DFT results

## Ba2TiNbO6 (P4/mmm)
DFT (PBEsol) results
E_form: -3.09 eV atom⁻¹

## Co2IrLu3 (P-3m1)
r2SCAN meta-GGA results
remark: doubtful: it includes the strain energy of another functional's geometry
E_form: -0.51 eV atom⁻¹

## In4Cu2Ag (R-3m)
mBEEF results
remark: doubtful: it includes the strain energy of another functional's geometry
E_form: -0.06 eV atom⁻¹

## AlInLi2SSe3 (P1)
HSE06 hybrid DFT results
E_form: -1.16 eV atom⁻¹

## NbSc2As3 (I4/mmm)
HSE06 hybrid DFT results
remark: doubtful: it includes the strain energy of another functional's geometry
E_form: -1.17 eV atom⁻¹

## Cr2Nb3 (I4/mmm)
SevenNet-l3i5 (machine-learned potential) results
E_form: 0.12 eV atom⁻¹

## InAg6Ba2 (P-3m1)
PET-OMat-S (machine-learned potential) results
E_form: -0.21 eV atom⁻¹

## AlSiSbN4 (R3)
DFT (PBEsol) results
E_form: -0.29 eV atom⁻¹

## Sc4N (Cmce)
r2SCAN meta-GGA results
E_form: -0.76 eV atom⁻¹

## Y2FeC (Immm), spins ferromagnetic
DFT (PBEsol) results
E_form: -0.24 eV atom⁻¹

## alpha-V2Zn2O7
DFT (PBEsol) results
E_form: -2.08 eV atom⁻¹

## AgW2Te4 (P3m1)
r2SCAN+rVV10 results
E_form: 0.12 eV atom⁻¹